LDA run on ordered HgSe0.6Te0.4 (Imm2, orthorhombic), (010) slab, film thickness 11.1 Å (remark: doubtful: it includes the strain energy of another functional's geometry) finished: surface energy = 0.3 J/m2